Relaxed structures from a DFT study of Au on In's site in InAl7N8 (Cm)

They can include metastable forms and reference structures, such as a clean host or a free molecule. Learned potentials proposed many of the starting structures, and made any amorphous part.

A periodic cell (Al56AuIn7N64, charge -2), relaxed in r2SCAN with forces of up to 0.15 eV/Å left:
128
Lattice="-10.1702 -6.3149 -0.003 10.1702 -6.3149 0.003 0.0301 -6.3149 10.9582" pbc="T T T"
Al -0.033 -9.548 0.039
N 1.934 -9.47 0.029
N -7.798 -6.315 0.05
Al -5.165 -6.315 0.039
N -3.172 -6.315 0.03
N 2.108 -6.315 0.005
Al 5.044 -6.315 0.043
N 6.959 -6.315 0.025
N 1.934 -3.16 0.028
Al -0.032 -3.083 0.04
Al -2.496 -11.079 0.933
Al -2.534 -7.904 0.945
Al 7.675 -7.866 0.935
Al -2.534 -4.726 0.946
Al 2.555 -11.053 0.966
N -0.683 -10.926 1.045
N -0.654 -8.018 1.002
Al -7.616 -7.891 0.962
Al 2.531 -7.899 0.952
N -5.712 -7.811 1.036
N 4.406 -7.78 1.018
N -5.712 -4.818 1.036
N 4.405 -4.85 1.018
Al 2.531 -4.731 0.952
N -0.654 -4.612 1.002
N -0.683 -1.704 1.044
Al -0.01 -11.061 2.717
Al -0.019 -7.926 2.747
Al 10.16 -7.885 2.72
Al -0.019 -4.705 2.748
N -3.184 -11.076 2.76
Al 5.095 -11.062 2.766
N 1.917 -11.032 2.776
N -8.254 -7.912 2.773
Al -5.075 -7.882 2.763
N -3.162 -7.88 2.768
N 1.902 -7.913 2.766
Al 5.08 -7.873 2.75
N 6.987 -7.868 2.763
N -3.162 -4.75 2.768
Al 5.08 -4.756 2.75
N 1.902 -4.717 2.766
N -0.699 -9.485 3.528
N -5.78 -6.315 3.525
N 4.368 -6.315 3.521
N -0.699 -3.145 3.528
Al -2.488 -12.63 3.649
Al 2.495 -12.63 3.647
Al -7.577 -9.467 3.648
Al -2.582 -9.485 3.643
Al 7.588 -9.459 3.646
N -0.571 -12.63 3.684
N -5.653 -9.478 3.669
Al 2.593 -9.477 3.651
N 4.518 -9.466 3.672
Al -2.48 -6.315 3.653
N -0.565 -6.315 3.663
Al 2.478 -6.315 3.652
In -5.06 -12.63 5.469
N -2.952 -12.63 5.489
Al -0.011 -12.63 5.515
N 1.945 -12.63 5.506
In -10.147 -9.469 5.476
N -8.032 -9.468 5.479
Al -5.086 -9.471 5.513
N -3.137 -9.471 5.502
In 0.024 -9.476 5.479
N 2.138 -9.476 5.482
Al 5.084 -9.473 5.517
N 7.034 -9.473 5.506
In -5.052 -6.315 5.479
N -2.943 -6.315 5.49
Al -0.013 -6.315 5.53
N 1.945 -6.315 5.505
Al -2.523 -14.209 6.437
Al 2.555 -14.209 6.437
Al -2.523 -11.05 6.437
Al -7.606 -11.046 6.431
Al 2.556 -11.05 6.436
Al -2.506 -7.891 6.449
Al 2.564 -7.898 6.434
N -0.646 -14.093 6.497
N -0.646 -11.167 6.497
Al 7.664 -11.053 6.453
N -5.724 -10.936 6.485
N 4.433 -10.939 6.489
N -5.738 -8.005 6.487
N 4.446 -8.008 6.488
N -0.63 -7.794 6.498
N -0.63 -4.837 6.499
N -3.168 -14.223 8.239
Al -0.005 -14.195 8.243
N 1.915 -14.193 8.244
Al 5.076 -14.234 8.235
N -8.239 -11.064 8.218
Al -0.005 -11.065 8.242
N 1.915 -11.067 8.243
Al -5.085 -11.037 8.234
N -3.168 -11.037 8.239
Al 5.076 -11.026 8.235
N 6.972 -11.019 8.239
N -3.199 -7.926 8.236
N 1.931 -7.88 8.221
Al 5.085 -7.908 8.238
Al 10.172 -11.099 8.295
Al 0.002 -7.848 8.291
N -0.834 -6.316 8.855
N -0.704 -12.63 9
N -5.793 -9.476 8.999
N 4.378 -9.469 9.002
Al -2.483 -15.791 9.131
N -0.569 -15.778 9.137
Al 2.49 -15.801 9.136
N -5.633 -12.63 9.118
Al -2.596 -12.63 9.141
Al 2.591 -12.63 9.133
N 4.508 -12.63 9.139
Al 7.545 -12.63 9.144
Al -2.483 -9.469 9.131
N -0.568 -9.483 9.137
Al 2.489 -9.459 9.136
Al -7.602 -12.63 9.164
Au 0.267 -6.313 10.693
N -2.943 -15.795 10.956
In 5.125 -15.774 10.953
In 0.018 -12.63 10.957
N -2.942 -9.465 10.956
In 5.125 -9.485 10.953

A periodic cell (Al56AuIn7N64, charge -1, atomic moments summing to 0.7 μB), relaxed in r2SCAN:
128
Lattice="-10.1702 -6.3149 -0.003 10.1702 -6.3149 0.003 0.0301 -6.3149 10.9582" pbc="T T T"
N -2.971 -9.485 0.005
Al -0.03 -9.528 0.036
N 1.927 -9.483 0.033
Al -5.142 -6.316 0.037
N -3.162 -6.314 0.03
In -0.013 -6.314 0.008
N 2.099 -6.315 0.01
Al 5.03 -6.315 0.037
N 6.954 -6.313 0.025
N -2.971 -3.144 0.005
Al -0.026 -3.102 0.029
N 1.929 -3.149 0.031
Al -2.548 -11.082 0.947
Al 7.618 -7.858 0.948
Al 2.562 -11.068 0.959
N -0.661 -8.026 1.009
Al -7.605 -7.879 0.955
Al -2.543 -7.907 0.954
Al 2.529 -7.9 0.956
N -5.711 -7.804 1.032
N 4.405 -7.781 1.021
N -5.712 -4.827 1.031
N 4.404 -4.848 1.022
Al -2.543 -4.722 0.954
Al 2.53 -4.731 0.956
N -0.66 -4.598 1.007
N -0.708 -1.679 1.048
N -0.71 -10.944 1.056
Al 0.003 -14.188 2.743
Al 0.002 -11.064 2.743
N -3.197 -11.074 2.769
N 1.921 -11.037 2.772
N -8.25 -7.907 2.767
Al -5.076 -7.88 2.764
N -3.162 -7.879 2.774
Al -0.016 -7.925 2.755
N 1.9 -7.916 2.768
Al 5.065 -7.873 2.761
N 6.975 -7.869 2.77
N -3.163 -4.751 2.773
Al 5.065 -4.755 2.761
Al -5.077 -4.75 2.763
Al -0.015 -4.704 2.752
N 1.9 -4.713 2.768
N -0.701 -9.49 3.523
N -5.777 -6.315 3.529
N 4.362 -6.314 3.528
N -0.702 -3.135 3.517
Al -2.495 -12.628 3.654
N -0.575 -12.628 3.688
Al 2.501 -12.629 3.655
Al -7.578 -9.467 3.653
N -5.657 -9.471 3.669
Al -2.589 -9.484 3.65
Al 2.593 -9.477 3.656
N 4.515 -9.472 3.671
Al 7.58 -9.459 3.652
Al -2.483 -6.315 3.659
N -0.566 -6.313 3.661
Al 2.475 -6.315 3.652
N -2.956 -12.63 5.489
Al -0.009 -12.63 5.523
N 1.945 -12.63 5.511
In -10.15 -9.468 5.472
N -8.038 -9.471 5.484
Al -5.091 -9.472 5.516
N -3.139 -9.473 5.506
In 0.023 -9.477 5.477
N 2.134 -9.475 5.487
Al 5.08 -9.472 5.518
N 7.032 -9.472 5.508
In -5.056 -6.316 5.487
N -2.945 -6.315 5.492
Al -0.01 -6.316 5.526
N 1.944 -6.315 5.504
In 5.103 -6.315 5.477
Al -2.52 -14.207 6.437
Al 2.56 -14.211 6.439
Al -2.52 -11.052 6.437
Al 7.657 -11.053 6.45
Al -7.609 -11.049 6.434
Al 2.561 -11.049 6.439
Al -2.512 -7.892 6.447
Al 2.562 -7.896 6.436
N -0.642 -14.095 6.499
N -0.643 -11.165 6.5
N -5.727 -10.936 6.489
N 4.439 -10.937 6.496
N -5.733 -8.008 6.493
N 4.444 -8.009 6.492
N -0.635 -7.792 6.492
N -0.636 -4.839 6.493
N -3.156 -14.234 8.242
Al -0.002 -14.198 8.245
N 1.915 -14.193 8.246
Al 5.083 -14.228 8.241
N -8.241 -11.069 8.232
Al -0.002 -11.064 8.244
N 1.915 -11.068 8.246
Al -5.072 -11.034 8.231
N -3.157 -11.027 8.242
Al 5.084 -11.032 8.241
N 6.989 -11.03 8.246
N -3.183 -7.916 8.243
N 1.931 -7.879 8.233
Al 5.098 -7.911 8.233
Al 0.008 -7.847 8.265
Al 0.005 -4.787 8.266
N -0.754 -6.32 8.938
N -0.701 -12.631 9.007
N -5.786 -9.477 9
N 4.386 -9.469 9.003
Al -2.477 -15.798 9.135
N -0.559 -15.793 9.144
Al 2.494 -15.798 9.136
Al -7.552 -12.633 9.124
N -5.61 -12.63 9.116
Al -2.594 -12.63 9.134
Al 2.592 -12.63 9.137
N 4.506 -12.63 9.14
Al 7.592 -12.631 9.149
Al -2.477 -9.461 9.134
N -0.559 -9.47 9.141
Al 2.496 -9.464 9.135
N -7.799 -12.632 10.949
In 5.122 -15.776 10.956
Au -9.955 -12.631 10.954
In 5.123 -9.484 10.956

A periodic cell (Al56AuIn7N64, charge +1, atomic moments summing to 2.3 μB), relaxed in r2SCAN:
128
Lattice="-10.1702 -6.3149 -0.003 10.1702 -6.3149 0.003 0.0301 -6.3149 10.9582" pbc="T T T"
In -5.078 -9.47 -0.001
N -2.961 -9.478 0.011
Al -0.003 -9.466 0.014
N 1.932 -9.472 0.028
N -8.023 -6.314 0.015
Al -5.094 -6.315 0.036
N -3.147 -6.315 0.03
In 0.006 -6.316 0.001
N 2.118 -6.315 0.011
Al 5.038 -6.315 0.037
N 6.998 -6.315 0.026
In -5.078 -3.161 -0.001
N -2.96 -3.152 0.012
Al -0.004 -3.165 0.014
N 1.931 -3.157 0.028
Al -2.57 -11.064 0.953
Al 2.545 -11.026 0.976
N -0.665 -10.935 1.026
N -0.652 -8.022 1.012
Al -7.625 -7.918 0.973
Al -2.532 -7.897 0.959
Al 2.55 -7.888 0.963
Al 7.599 -7.881 0.957
N -5.751 -7.774 1.012
N 4.428 -7.785 1.018
N -5.751 -4.856 1.011
N 4.428 -4.845 1.018
Al -2.531 -4.734 0.96
Al 2.55 -4.741 0.962
N -0.652 -4.609 1.011
N -0.666 -1.696 1.026
Al 0.013 -14.205 2.783
N -3.177 -11.073 2.762
Al 0.013 -11.053 2.783
Al 5.078 -11.07 2.762
N 1.913 -11.034 2.772
N -8.257 -7.911 2.769
Al -5.091 -7.875 2.759
N -3.177 -7.877 2.762
Al -0.004 -7.912 2.755
N 1.909 -7.913 2.768
Al 5.073 -7.875 2.763
N 6.993 -7.871 2.766
N -3.177 -4.753 2.762
Al 5.073 -4.754 2.763
Al -0.003 -4.718 2.754
N 1.909 -4.717 2.768
N -0.708 -9.483 3.51
N -5.787 -6.315 3.525
N 4.378 -6.315 3.528
N -0.708 -3.147 3.509
Al -2.494 -12.629 3.66
N -0.569 -12.629 3.674
Al 2.502 -12.63 3.664
Al -7.571 -9.478 3.659
N -5.653 -9.471 3.665
Al -2.602 -9.474 3.65
Al 2.599 -9.466 3.662
N 4.517 -9.473 3.668
Al 7.568 -9.471 3.653
Al -2.49 -6.315 3.651
N -0.568 -6.315 3.664
Al 2.49 -6.315 3.656
In -5.061 -12.63 5.478
N -2.949 -12.63 5.487
Al -0.004 -12.63 5.527
N 1.946 -12.63 5.508
N -8.043 -9.474 5.485
Al -5.088 -9.474 5.517
N -3.135 -9.471 5.504
In 0.018 -9.473 5.477
N 2.128 -9.471 5.488
Al 5.082 -9.47 5.52
N 7.035 -9.474 5.508
In -5.061 -6.315 5.482
N -2.948 -6.315 5.484
Al -0.004 -6.315 5.518
N 1.943 -6.315 5.509
In 0.018 -3.158 5.477
Al -2.522 -14.207 6.435
Al 2.565 -14.211 6.436
Al -2.523 -11.052 6.435
Al 7.645 -11.054 6.438
Al -7.601 -11.049 6.428
Al 2.565 -11.048 6.436
Al -2.525 -7.891 6.435
Al 2.568 -7.895 6.431
N -0.643 -14.098 6.497
N -0.643 -11.162 6.497
N -5.726 -10.939 6.496
N 4.443 -10.936 6.495
N -5.727 -8.009 6.492
N 4.444 -8.006 6.499
N -0.642 -7.777 6.506
N -0.643 -4.854 6.508
Al 0.03 -17.353 8.241
N -3.16 -14.225 8.246
Al 0.013 -14.184 8.236
N 1.927 -14.193 8.246
Al 5.089 -14.228 8.236
N -8.241 -11.067 8.243
Al 0.012 -11.075 8.236
N 1.926 -11.067 8.246
Al -5.073 -11.032 8.236
N -3.16 -11.035 8.246
Al 5.089 -11.031 8.236
N 7.008 -11.032 8.248
N -3.162 -7.913 8.244
Al 0.029 -7.905 8.239
N 1.929 -7.877 8.246
Al 5.096 -7.913 8.238
N -0.69 -12.63 9.006
N -5.772 -9.473 9.005
N 4.397 -9.471 9.008
N -0.711 -6.314 8.972
Al -2.479 -15.784 9.133
N -0.555 -15.783 9.143
Al 2.516 -15.783 9.133
Al -7.56 -12.63 9.107
Al -2.578 -12.63 9.135
Al 2.607 -12.63 9.135
N 4.53 -12.629 9.143
Al 7.545 -12.63 9.138
Al -2.479 -9.475 9.133
N -0.555 -9.475 9.143
Al 2.515 -9.476 9.133
N -5.646 -12.63 9.15
Au 0.057 -6.317 10.927

A periodic cell (Al56AuIn7N64, atomic moments summing to 1.5 μB), relaxed in r2SCAN:
128
Lattice="-10.1702 -6.3149 -0.003 10.1702 -6.3149 0.003 0.0301 -6.3149 10.9582" pbc="T T T"
N -2.959 -9.487 0.005
Al -0.01 -9.499 0.015
N 1.933 -9.48 0.037
In 5.098 -9.461 0.001
N -3.15 -6.315 0.031
In -0.007 -6.315 0.003
N 2.106 -6.315 0.014
Al 5.028 -6.315 0.04
N 6.963 -6.315 0.017
N 1.933 -3.15 0.037
In 5.098 -3.169 0.001
N -2.959 -3.143 0.005
Al -0.01 -3.13 0.016
N -7.929 -6.315 0.085
Al -5.112 -6.315 0.054
Al -2.545 -11.086 0.931
Al 7.626 -7.859 0.934
N -0.657 -10.97 1.009
Al 2.573 -11.041 0.991
N -0.653 -8.031 1.006
Al -7.597 -7.903 0.988
Al -2.534 -7.906 0.955
Al 2.538 -7.894 0.963
N -5.713 -7.799 1.03
N 4.412 -7.782 1.021
N -5.713 -4.831 1.03
N 4.412 -4.848 1.021
Al -2.534 -4.724 0.955
Al 2.537 -4.736 0.963
N -0.652 -4.599 1.006
N -0.657 -1.659 1.01
N -3.178 -11.076 2.749
Al 0.021 -11.068 2.749
Al 0.021 -14.191 2.751
Al 5.096 -11.063 2.771
N 1.926 -11.032 2.787
N -8.244 -7.913 2.784
Al -5.074 -7.882 2.768
N -3.162 -7.879 2.768
Al -0.008 -7.921 2.751
N 1.905 -7.913 2.772
Al 5.075 -7.873 2.758
N 6.993 -7.869 2.752
N -3.162 -4.751 2.768
Al 5.074 -4.757 2.758
Al -0.008 -4.709 2.751
N 1.906 -4.717 2.772
N -0.703 -9.498 3.499
N -5.774 -6.315 3.529
N 4.374 -6.315 3.529
N -0.703 -3.133 3.499
Al -2.49 -12.63 3.646
Al -2.594 -9.485 3.644
Al 7.576 -9.46 3.647
N -0.567 -12.629 3.673
Al 2.509 -12.63 3.667
Al -7.572 -9.478 3.666
N -5.652 -9.477 3.671
Al 2.598 -9.466 3.668
N 4.518 -9.467 3.673
Al -2.486 -6.315 3.655
N -0.566 -6.315 3.657
Al 2.484 -6.315 3.659
In -5.068 -12.63 5.479
N -2.954 -12.63 5.478
Al -0.008 -12.629 5.52
N 1.943 -12.63 5.515
In 5.106 -12.63 5.493
N -8.046 -9.479 5.493
Al -5.095 -9.478 5.519
N -3.141 -9.478 5.5
In 0.014 -9.477 5.465
N 2.124 -9.466 5.495
Al 5.075 -9.466 5.522
N 7.029 -9.467 5.503
N -2.953 -6.315 5.486
Al -0.014 -6.315 5.516
N 1.937 -6.315 5.511
In 0.014 -3.153 5.466
Al -2.525 -14.204 6.434
Al 2.555 -14.214 6.44
Al -7.616 -11.055 6.445
Al -2.525 -11.055 6.434
Al 7.641 -11.05 6.438
Al 2.555 -11.045 6.44
Al -2.529 -7.894 6.435
Al 2.554 -7.889 6.447
N -0.646 -14.095 6.493
N -0.646 -11.164 6.494
N -5.735 -10.941 6.501
N 4.431 -10.933 6.493
N -5.74 -8.012 6.49
N 4.435 -8.004 6.504
N -0.647 -7.787 6.488
N -0.648 -4.843 6.489
N -3.167 -14.225 8.242
Al 0 -14.191 8.236
N 1.916 -14.195 8.25
Al 5.07 -14.235 8.236
Al 0 -11.068 8.237
N 1.915 -11.064 8.25
Al 10.158 -11.073 8.249
Al -5.082 -11.037 8.242
N -3.166 -11.034 8.243
Al 5.07 -11.025 8.236
N 6.975 -11.02 8.236
N -3.196 -7.925 8.233
Al -0.013 -7.871 8.245
Al 5.088 -7.907 8.245
N -8.26 -11.078 8.255
N 1.91 -7.867 8.258
N -0.815 -6.315 8.933
N -0.698 -12.63 9.004
N -5.788 -9.48 9.007
N 4.382 -9.465 9.01
Al -2.486 -15.791 9.129
N -0.565 -15.787 9.137
Al 2.497 -15.794 9.141
Al -2.588 -12.63 9.133
Al 2.593 -12.63 9.138
N 4.512 -12.63 9.141
Al 7.517 -12.63 9.126
Al -2.486 -9.469 9.129
N -0.565 -9.472 9.137
Al 2.497 -9.465 9.141
Al -7.568 -12.63 9.162
N -5.643 -12.629 9.156
Au 0.187 -6.313 10.769

A periodic cell (Al28AuIn3N32, charge +3, net moment 1 μB), relaxed in HSE06:
64
Lattice="-5.0701 6.3149 5.4776 5.0701 6.3149 -5.4776 -5.1002 6.3149 -5.4806" pbc="T T T"
Al 0.018 11.072 -8.126
N -0.723 9.504 -7.458
Al -2.608 9.492 -7.317
Al -2.522 12.634 -7.294
N -0.593 12.634 -7.27
Al -2.608 15.776 -7.316
Al -0.052 6.319 -5.455
N 1.933 6.319 -5.457
Al -5.059 9.515 -5.509
N -3.152 9.488 -5.459
In -0.014 9.476 -5.489
N 2.109 9.453 -5.457
In -5.087 12.634 -5.477
N -2.986 12.634 -5.47
Al -5.059 15.753 -5.509
N -3.152 15.781 -5.459
N -3.137 6.319 -5.448
N -0.711 7.78 -4.491
Al 2.47 7.887 -4.514
N -5.704 7.952 -4.471
Al -2.576 7.96 -4.48
N -5.746 10.909 -4.474
Al -2.543 11.073 -4.519
Al -2.543 14.195 -4.519
N -5.746 14.359 -4.474
N -5.703 17.316 -4.471
N -0.66 11.166 -4.447
N -3.171 4.717 -2.69
Al -0.032 4.776 -2.734
N 1.897 4.765 -2.724
N -3.172 7.921 -2.69
Al -0.032 7.862 -2.734
N 1.897 7.874 -2.724
Al -5.105 11.022 -2.725
N -3.184 11.044 -2.708
Al 0.031 11.004 -2.743
Al -5.105 14.246 -2.724
N -3.184 14.224 -2.708
Al -5.052 7.881 -2.648
N -5.793 9.449 -1.98
N -0.692 12.634 -1.966
N -0.707 6.319 -1.947
Al -7.611 12.634 -1.895
Al -2.497 3.148 -1.813
N -0.573 3.169 -1.823
Al -2.584 6.319 -1.807
Al -2.497 9.49 -1.813
N -0.573 9.47 -1.823
N -5.7 12.634 -1.814
Al -2.672 12.634 -1.837
N -3.136 6.319 0.038
In -5.084 9.477 -0.011
N -2.961 9.5 0.02
Au -0.075 12.634 -0.024
Al -5.085 6.319 0.062
Al -2.531 4.731 0.946
Al -2.53 7.907 0.946
N -5.73 7.787 1.03
Al -7.646 10.993 0.997
Al -2.6 11.066 0.963
N -5.781 11.174 0.987
Al -5.039 7.949 2.735
N -3.156 4.745 2.762
N -3.156 7.893 2.762

A periodic cell (Al28AuIn3N32, charge +2, net moment 2 μB), relaxed in HSE06 with forces of up to 0.15 eV/Å left:
64
Lattice="-5.0701 6.3149 5.4776 5.0701 6.3149 -5.4776 -5.1002 6.3149 -5.4806" pbc="T T T"
Al -0.007 11.052 -8.163
N -0.724 9.486 -7.446
Al -2.611 9.485 -7.316
Al -2.52 12.628 -7.302
N -0.593 12.627 -7.282
Al -2.612 15.775 -7.313
Al -0.044 6.317 -5.451
N 1.932 6.314 -5.453
Al -5.072 9.514 -5.493
N -3.152 9.493 -5.459
In -0.007 9.475 -5.489
N 2.114 9.453 -5.459
In -5.085 12.63 -5.485
N -2.981 12.632 -5.475
Al -5.086 15.753 -5.489
N -3.16 15.777 -5.458
N -3.102 6.341 -5.449
Al -0.022 12.629 -5.422
N -0.701 7.78 -4.489
Al 2.501 7.885 -4.521
N -5.687 8.003 -4.471
Al -2.57 7.958 -4.489
N -5.745 10.927 -4.474
Al -2.541 11.07 -4.52
Al -2.543 14.194 -4.52
N -5.749 14.33 -4.474
N -5.735 17.24 -4.472
N -0.659 11.16 -4.447
N -3.182 4.711 -2.698
Al -0.031 4.766 -2.738
N 1.896 4.758 -2.729
Al -5.064 7.886 -2.667
N -3.175 7.917 -2.696
Al -0.029 7.86 -2.736
N 1.902 7.871 -2.728
Al -5.108 11.023 -2.727
N -3.187 11.039 -2.709
Al 0.018 11.01 -2.728
Al -5.108 14.234 -2.727
N -3.183 14.215 -2.708
N -0.711 6.312 -1.956
N -5.797 9.453 -1.974
N -0.693 12.618 -1.969
Al -7.61 12.635 -1.881
Al -2.498 3.146 -1.818
N -0.576 3.165 -1.824
Al -2.593 6.313 -1.815
Al -2.5 9.481 -1.815
N -0.577 9.456 -1.824
N -5.698 12.629 -1.81
Al -2.652 12.624 -1.828
Au -0.024 0.034 -0.01
N -3.143 6.312 0.032
In -5.089 9.472 -0.008
N -2.973 9.485 0.013
Al -2.526 4.731 0.949
Al -2.531 7.899 0.945
N -5.732 7.783 1.028
Al -7.654 11.002 0.987
Al -2.568 11.051 0.953
N -5.784 11.171 0.986
Al -5.055 7.92 2.748
N -3.16 4.745 2.766
N -3.162 7.887 2.761

A periodic cell (Al28AuIn3N32, charge +1, net moment 3 μB), relaxed in HSE06 with forces of up to 0.13 eV/Å left:
64
Lattice="-5.0701 6.3149 5.4776 5.0701 6.3149 -5.4776 -5.1002 6.3149 -5.4806" pbc="T T T"
Al -0.014 11.05 -8.177
N -0.73 9.483 -7.447
Al -2.617 9.48 -7.312
Al -2.523 12.63 -7.301
N -0.596 12.63 -7.289
Al -2.617 15.78 -7.311
N -2.954 6.315 -5.466
N 1.91 6.315 -5.453
Al -5.097 9.49 -5.474
N -3.163 9.474 -5.456
In -0.01 9.478 -5.488
N 2.1 9.468 -5.469
In -5.09 12.63 -5.481
N -2.985 12.629 -5.471
Al -5.097 15.77 -5.474
N -3.163 15.785 -5.455
Al -0.043 6.314 -5.443
Al -0.031 12.63 -5.43
N -0.676 7.788 -4.476
Al -2.549 7.923 -4.507
Al 2.503 7.887 -4.53
N -5.754 8.013 -4.466
N -5.753 10.93 -4.472
Al -2.551 11.059 -4.521
N -0.669 11.163 -4.454
Al -2.551 14.2 -4.522
N -5.753 14.329 -4.472
N -5.755 17.247 -4.466
N -3.184 4.719 -2.71
Al -0.021 4.762 -2.727
N 1.899 4.757 -2.72
Al -5.084 7.895 -2.699
N -3.184 7.91 -2.71
Al -0.021 7.868 -2.727
N 1.899 7.873 -2.72
Al -5.104 11.027 -2.727
N -3.187 11.034 -2.711
Al 0.001 11.036 -2.723
Al -5.104 14.232 -2.728
N -3.187 14.226 -2.711
N -0.713 6.315 -1.953
N -5.801 9.461 -1.969
N -0.726 12.63 -1.971
Al -7.584 12.63 -1.859
Al -2.503 3.156 -1.822
N -0.58 3.163 -1.819
Al -2.597 6.315 -1.82
Al -2.504 9.474 -1.823
N -0.581 9.467 -1.819
N -5.67 12.63 -1.817
Al -2.65 12.63 -1.821
N -3.15 6.315 0.03
In -5.08 9.466 -0.01
N -2.97 9.477 0.008
Au -10.137 12.63 -0.022
Al -2.567 11.058 0.947
Al -2.534 4.732 0.952
N -5.739 7.781 1.024
Al -2.534 7.898 0.952
Al -7.62 11.022 0.97
N -5.746 11.156 1.003
N -3.167 4.751 2.768
Al -5.069 7.908 2.755
N -3.167 7.878 2.768

A periodic cell (Al28AuIn3N32, net moment 2 μB), relaxed in HSE06 with forces of up to 0.11 eV/Å left:
64
Lattice="-5.0701 6.3149 5.4776 5.0701 6.3149 -5.4776 -5.1002 6.3149 -5.4806" pbc="T T T"
Al -0.014 11.054 -8.176
N -0.732 9.48 -7.44
Al -2.62 9.475 -7.306
Al -2.516 12.63 -7.296
N -0.594 12.629 -7.275
Al -2.62 15.785 -7.306
N 1.907 6.315 -5.458
Al -5.103 9.453 -5.458
N -3.165 9.468 -5.452
In 0.004 9.456 -5.491
N 2.115 9.456 -5.462
In -5.085 12.629 -5.473
N -2.98 12.629 -5.466
Al -5.102 15.806 -5.458
N -3.164 15.791 -5.451
N -2.96 6.315 -5.437
Al -0.047 6.314 -5.436
Al -0.034 12.63 -5.429
N -0.68 7.785 -4.464
Al -2.565 7.904 -4.5
Al 2.541 7.873 -4.523
N -5.752 10.926 -4.476
Al -2.544 11.05 -4.522
N -0.662 11.139 -4.488
Al -2.544 14.208 -4.523
N -5.752 14.333 -4.477
N -5.732 7.99 -4.432
N -5.732 17.269 -4.432
N -3.178 4.718 -2.69
Al -0.02 4.757 -2.721
N 1.901 4.758 -2.714
Al -5.084 7.89 -2.698
N -3.178 7.91 -2.69
Al -0.02 7.874 -2.721
N 1.9 7.872 -2.714
Al -5.113 11.026 -2.728
N -3.201 11.025 -2.716
Al -0.018 11.062 -2.736
Al -5.113 14.234 -2.729
N -3.2 14.235 -2.716
N -0.77 12.63 -2.091
N -5.803 9.464 -1.962
N -0.707 6.315 -1.946
Al -2.498 3.151 -1.818
N -0.578 3.156 -1.819
Al -2.593 6.314 -1.81
Al -2.498 9.479 -1.82
N -0.578 9.474 -1.818
Al -7.61 12.63 -1.827
N -5.682 12.63 -1.815
Al -2.628 12.63 -1.844
Au -0.013 12.629 -0.144
N -3.146 6.315 0.038
In -5.065 9.489 -0.014
N -2.954 9.488 0.014
Al -2.532 4.727 0.957
N -5.732 7.806 0.989
Al -2.532 7.903 0.957
Al -7.636 11.041 0.977
Al -2.529 11.071 0.955
N -5.75 11.159 1.014
Al -5.087 7.883 2.741
N -3.171 4.751 2.765
N -3.171 7.879 2.765

A periodic cell (Al28AuIn3N32, charge -1, net moment 1 μB), relaxed in HSE06 with forces of up to 0.11 eV/Å left:
64
Lattice="-5.0701 6.3149 5.4776 5.0701 6.3149 -5.4776 -5.1002 6.3149 -5.4806" pbc="T T T"
Al -0.034 11.059 -8.21
N -0.733 9.48 -7.441
Al -2.623 9.471 -7.309
Al -2.52 12.63 -7.295
N -0.599 12.63 -7.271
Al -2.623 15.789 -7.309
N 1.853 6.315 -5.459
Al -5.121 9.422 -5.451
N -3.168 9.464 -5.451
In 0 9.474 -5.491
N 2.102 9.465 -5.476
In -5.092 12.63 -5.475
N -2.986 12.63 -5.463
Al -5.122 15.838 -5.451
N -3.169 15.796 -5.451
Al -0.109 6.315 -5.445
Al -0.038 12.63 -5.425
Al -2.54 7.884 -4.523
Al 2.515 7.862 -4.536
N -5.751 10.921 -4.485
Al -2.547 11.048 -4.517
N -0.667 11.149 -4.473
Al -2.547 14.211 -4.518
N -5.752 14.338 -4.485
N -0.653 7.812 -4.447
N -5.8 7.989 -4.437
N -5.8 17.27 -4.437
N -3.186 4.722 -2.71
Al -0.016 4.748 -2.712
N 1.894 4.759 -2.701
Al -5.104 7.886 -2.732
N -3.186 7.907 -2.71
Al -0.016 7.882 -2.712
N 1.893 7.871 -2.701
Al -5.104 11.023 -2.737
N -3.198 11.02 -2.717
Al -0.029 11.093 -2.702
Al -5.104 14.236 -2.737
N -3.198 14.24 -2.718
N -5.804 9.465 -1.963
N -0.777 12.63 -2.023
N -0.716 6.315 -1.948
N -5.653 12.63 -1.861
Al -2.503 3.156 -1.828
N -0.583 3.153 -1.814
Al -2.605 6.315 -1.825
Al -2.503 9.474 -1.827
N -0.584 9.477 -1.814
Al -7.585 12.63 -1.84
Al -2.613 12.63 -1.817
N -3.148 6.315 0.031
In -5.071 9.471 -0.014
N -2.968 9.48 0.001
Au -10.004 12.63 -0.014
N -7.835 12.63 -0.009
Al -2.555 11.083 0.942
Al -2.533 4.722 0.952
N -5.737 7.796 1.005
Al -2.533 7.908 0.952
Al -7.61 11.061 0.955
N -5.723 11.133 1.03
N -3.172 4.751 2.754
Al -5.099 7.852 2.776
N -3.171 7.879 2.754
